Simulation summary

crystal; space group; method; computed band-gap energy [eV]
Mg4Zn7Al10; P-3; r2SCAN; 0.00